Simulation summary

Cs2MoBr5I [I4mm], on the lattice of Rb2MoBr5I | DFT (r2SCAN) | mean nearest-neighbour distance 2.835 angstrom | average distance from the Cs site to its 12 nearest neighbors 3.821 angstrom
cubic ZrHfPb2O6 [Fm-3m], lattice fixed to that of Pb2HfTiO6 | DFT (r2SCAN) | mean nearest-neighbour distance 2.178 angstrom | average distance from the Zr site to its 6 nearest neighbors 2.021 angstrom